Simulation summary

| Compound | Method | Remark | Magnetic moment [μ_B/atom] |
|---|---|---|---|
| perovskite NaOsO3 | rVV10 | in its own antiferromagnetic order | 0.0 |